Computed values

r2SCAN run on Ag2AuSn2 [I4mm] finished: DOS within ~0.4 eV of EF = 0.345 states/eV per atom
rev-vdW-DF2 run on SrCa3Zn2 [P4mm], neutral Sr vacancy, 24-atom cell finished: DOS within ~0.4 eV of EF = 0.906 states/eV per atom
r2SCAN run on MgRh2Ta [I4/mmm] finished: lattice constant a = 4.250 Å, unit-cell parameter c = 6.733 Å, mass density = 11.22 g/cm^3, average nearest-neighbour interatomic distance = 2.711 Å, shortest interatomic distance = 2.711 Å
MACE-MPA-0 (machine-learned potential) run on BFe6Ga2 [P31m], neutral Ga vacancy (V_Ga), 27-atom supercell, referenced to the pure elements finished: E_f = 1.86 eV
AM05 run on Ca2Pd3Sb4Ti [C222], Sb-site Sn (Sn_Sb) (site 1 of 3), on 1 of 12 sublattice sites (remark: doubtful: it includes the strain energy of another functional's geometry) finished: substitutional energy = -0.19 eV
HISS run on BaO3Sr2 [Immm] finished: calculated Eg (direct) = 4.610 eV
PBEsol run on O3SSr [P2_1/m] finished: calculated band gap = 4.32 eV
EAM (force field) run on Fe2Ni3Al3 [Amm2] finished: bulk modulus K = 99 GPa
N12 run on Al4CO4 [Cmc2_1], Al-site Pb (Pb_Al) (site 3 of 3), 3.12% Pb substitution finished: M_tot per cell = 1.001 μ_B, largest local spin magnetic moment μ_spin = 0.244 μ_B
LDA run on Au7In3 [P-3c1], Cu substituting for Au (next to 7 Au and 3 In), 1 in 42 (remark: doubtful: it includes the strain energy of another functional's geometry) finished: substitutional energy = 0.23 eV
PET-OMat-S (machine-learned potential) run on AlInN6Sc4 [P2/m], Al-site Cd (Cd_Al), on 1 of 4 sublattice sites finished: substitutional energy = 3.67 eV
r2SCAN run on Al5As6In [C2] finished: calculated largest Eg near the Fermi energy = 1.816 eV, calculated energy gap between occupied and unoccupied states = 1.816 eV